First-principles data

When a neutral Sc-on-Sr antisite in Sr2ScVO6 [I4/m] (30-atom cell, from the pure elements) is calculated with DFT (r2SCAN) (remark: doubtful: it includes the strain energy of another functional's geometry), the defect formation energy is -0.40 eV.